Simulation summary

HSE06 predicts that the (101) surface of Al1 Po2 Tl1 (I4/mcm, no. 140) (5.4 Å thin film) has an EA of 3.33 eV.
PBEsol predicts that Ag substituting for Pd (11-fold site) in hexagonal Pd2Ge (P-62m) (16.7% Ag) has an electronic DOS in a window of about ±0.4 eV centered on the Fermi energy of 0.189 states/eV per atom.